Formula; System; Functional; Remark; Binding energy (positive if bound) relative to a free O atom (charge -1 before and after) [eV]; Binding energy (positive if bound) relative to a free O atom (Fermi level at the CBM of Si) [eV]
Si dangling bond (backed by two Si and one O) with added O near the interface of HfO2/SiO2 on Si(001); 0.6 Å into the Si from interface 1, the upper (001) face of Si against SiO2; DFT-HSE06; "one site in one model; the site was built around H, so may be tight; a lower structure may be missing; the passivant also bonds to other atoms; not checked against measurements"; 6.69; 6.47